PbFCl-type CaBrF [P4/nmm], start: r²SCAN; G₀W₀@r2SCAN; minimum over k of E_c(k) − E_v(k) in r2SCAN-based G0W0 8.15 eV; minimum direct gap minus fundamental gap from G0W0 on top of r2SCAN 0.02 eV
Ba₄S₅Sn [I4, No. 79]; G₀W₀@r2SCAN; minimum over k of E_c(k) − E_v(k) in r2SCAN-based G0W0 3.51 eV; minimum direct gap minus fundamental gap from G0W0 on top of r2SCAN 0.38 eV
B2 ClTl, start: r²SCAN; G₀W₀@r2SCAN; minimum over k of E_c(k) − E_v(k) in r2SCAN-based G0W0 3.66 eV; minimum direct gap minus fundamental gap from G0W0 on top of r2SCAN 0.00 eV [observed: smallest direct gap 3.41 eV (CsCl structure, 4.2 K, X6+ to X6-)]
cristobalite-type BO₄P [I4̄, No. 82]; G₀W₀@r2SCAN; minimum over k of E_c(k) − E_v(k) in r2SCAN-based G0W0 11.51 eV; minimum direct gap minus fundamental gap from G0W0 on top of r2SCAN 0.26 eV
sanbornite (BaO₅Si₂), start: r²SCAN; G₀W₀@r2SCAN; minimum over k of E_c(k) − E_v(k) in r2SCAN-based G0W0 8.16 eV; minimum direct gap minus fundamental gap from G0W0 on top of r2SCAN 0.17 eV
Li₈O₂₅Tc₆ [P1, No. 1]; G₀W₀@r2SCAN; minimum over k of E_c(k) − E_v(k) in r2SCAN-based G0W0 4.14 eV; minimum direct gap minus fundamental gap from G0W0 on top of r2SCAN 0.00 eV
Be₂Lu₂O₇Si [P4̄2₁m, No. 113]; G₀W₀@r2SCAN; minimum over k of E_c(k) − E_v(k) in r2SCAN-based G0W0 7.80 eV; minimum direct gap minus fundamental gap from G0W0 on top of r2SCAN 0.04 eV
KLiS [P4/nmm, No. 129]; G₀W₀@r2SCAN; minimum over k of E_c(k) − E_v(k) in r2SCAN-based G0W0 5.20 eV; minimum direct gap minus fundamental gap from G0W0 on top of r2SCAN 0.03 eV
NO₂Si [Imma, No. 74]; G₀W₀@r2SCAN; minimum over k of E_c(k) − E_v(k) in r2SCAN-based G0W0 10.54 eV; minimum direct gap minus fundamental gap from G0W0 on top of r2SCAN 0.15 eV
GaIrMgTi [F4̄3m, No. 216], start: r²SCAN; G₀W₀@r2SCAN; minimum over k of E_c(k) − E_v(k) in r2SCAN-based G0W0 1.56 eV; minimum direct gap minus fundamental gap from G0W0 on top of r2SCAN 0.06 eV
cubic double perovskite Ba₂O₆WZn, start: r²SCAN; G₀W₀@r2SCAN; minimum over k of E_c(k) − E_v(k) in r2SCAN-based G0W0 4.85 eV; minimum direct gap minus fundamental gap from G0W0 on top of r2SCAN 0.06 eV
PS₂Si [P2/m, No. 10], start: r²SCAN; G₀W₀@r2SCAN; minimum over k of E_c(k) − E_v(k) in r2SCAN-based G0W0 2.69 eV; minimum direct gap minus fundamental gap from G0W0 on top of r2SCAN 0.03 eV
Be₂CaN₂ [I4/mcm, No. 140]; G₀W₀@r2SCAN; minimum over k of E_c(k) − E_v(k) in r2SCAN-based G0W0 4.47 eV; minimum direct gap minus fundamental gap from G0W0 on top of r2SCAN 0.11 eV
In₂MgSe₄ [I4̄, No. 82]; G₀W₀@r2SCAN; minimum over k of E_c(k) − E_v(k) in r2SCAN-based G0W0 2.76 eV; minimum direct gap minus fundamental gap from G0W0 on top of r2SCAN 0.00 eV
AlO₃Y [Pnma, No. 62], start: r²SCAN; G₀W₀@r2SCAN; minimum over k of E_c(k) − E_v(k) in r2SCAN-based G0W0 8.28 eV; minimum direct gap minus fundamental gap from G0W0 on top of r2SCAN 0.02 eV
Cd₂O₃Ra₃S₂ [R3m, No. 160], start: r²SCAN; G₀W₀@r2SCAN; minimum over k of E_c(k) − E_v(k) in r2SCAN-based G0W0 3.27 eV; minimum direct gap minus fundamental gap from G0W0 on top of r2SCAN 0.47 eV
ordered Cd₀.₅Zn₀.₅S [Pna2₁, No. 33], start: r²SCAN; G₀W₀@r2SCAN; minimum over k of E_c(k) − E_v(k) in r2SCAN-based G0W0 2.99 eV; minimum direct gap minus fundamental gap from G0W0 on top of r2SCAN 0.00 eV
magnesite (CMgO₃), start: r²SCAN; G₀W₀@r2SCAN; minimum over k of E_c(k) − E_v(k) in r2SCAN-based G0W0 9.59 eV; minimum direct gap minus fundamental gap from G0W0 on top of r2SCAN 0.45 eV
BrHfLuN₂ [R3̄m, No. 166], start: r²SCAN; G₀W₀@r2SCAN; minimum over k of E_c(k) − E_v(k) in r2SCAN-based G0W0 3.01 eV; minimum direct gap minus fundamental gap from G0W0 on top of r2SCAN 0.27 eV
kalsilite (AlKO₄Si) [P6₃, No. 173]; G₀W₀@r2SCAN; minimum over k of E_c(k) − E_v(k) in r2SCAN-based G0W0 8.15 eV; minimum direct gap minus fundamental gap from G0W0 on top of r2SCAN 0.10 eV
spinel CdTe₄Y₂, start: r²SCAN; G₀W₀@r2SCAN; minimum over k of E_c(k) − E_v(k) in r2SCAN-based G0W0 1.12 eV; minimum direct gap minus fundamental gap from G0W0 on top of r2SCAN 0.00 eV
K2NiF6 [Fm-3m]; G₀W₀@r2SCAN; minimum over k of E_c(k) − E_v(k) in r2SCAN-based G0W0 5.78 eV; minimum direct gap minus fundamental gap from G0W0 on top of r2SCAN 0.02 eV
IrSbTe [P2₁3, No. 198], start: r²SCAN; G₀W₀@r2SCAN; minimum over k of E_c(k) − E_v(k) in r2SCAN-based G0W0 1.61 eV; minimum direct gap minus fundamental gap from G0W0 on top of r2SCAN 0.54 eV
Br₇F₃Nb₂ [C2, No. 5], start: r²SCAN; G₀W₀@r2SCAN; minimum over k of E_c(k) − E_v(k) in r2SCAN-based G0W0 3.77 eV; minimum direct gap minus fundamental gap from G0W0 on top of r2SCAN 0.03 eV
avogadrite (BF₄K) [Pnma, No. 62]; G₀W₀@r2SCAN; minimum over k of E_c(k) − E_v(k) in r2SCAN-based G0W0 13.81 eV; minimum direct gap minus fundamental gap from G0W0 on top of r2SCAN 0.03 eV
BaBi₂O₆ [P3̄1m, No. 162], start: r²SCAN; G₀W₀@r2SCAN; minimum over k of E_c(k) − E_v(k) in r2SCAN-based G0W0 3.25 eV; minimum direct gap minus fundamental gap from G0W0 on top of r2SCAN 0.07 eV [observed: optical gap 1.93 eV (diffuse reflectance)]
Y6PtI10 [P-1], start: r²SCAN; G₀W₀@r2SCAN; minimum over k of E_c(k) − E_v(k) in r2SCAN-based G0W0 1.46 eV; minimum direct gap minus fundamental gap from G0W0 on top of r2SCAN 0.12 eV
GaO₂Tl [I4̄2d, No. 122], start: r²SCAN; G₀W₀@r2SCAN; minimum over k of E_c(k) − E_v(k) in r2SCAN-based G0W0 3.97 eV; minimum direct gap minus fundamental gap from G0W0 on top of r2SCAN 0.00 eV
I₆Rb₂Si [Fm3̄m, No. 225], start: r²SCAN; G₀W₀@r2SCAN; minimum over k of E_c(k) − E_v(k) in r2SCAN-based G0W0 1.63 eV; minimum direct gap minus fundamental gap from G0W0 on top of r2SCAN 0.00 eV
RbCuC2 [P4/mmm], start: r²SCAN; G₀W₀@r2SCAN; minimum over k of E_c(k) − E_v(k) in r2SCAN-based G0W0 3.39 eV; minimum direct gap minus fundamental gap from G0W0 on top of r2SCAN 0.12 eV
Cs2PtAs2 [Cmcm], start: r²SCAN; G₀W₀@r2SCAN; minimum over k of E_c(k) − E_v(k) in r2SCAN-based G0W0 2.31 eV; minimum direct gap minus fundamental gap from G0W0 on top of r2SCAN 0.24 eV
CNNaO [R3m, No. 160], start: r²SCAN; G₀W₀@r2SCAN; minimum over k of E_c(k) − E_v(k) in r2SCAN-based G0W0 8.46 eV; minimum direct gap minus fundamental gap from G0W0 on top of r2SCAN 0.21 eV